DFT results

We ran optB88-vdW on InLuPd$_{6}$Sc$_{3}$Y [Imm2, #44] (remark: doubtful: it includes the strain energy of another functional's geometry) and found that its energy of mixing from YLu2Sc3Pd6 and YIn2Sc3Pd6 in the Immm structure is 5.153 meV/atom.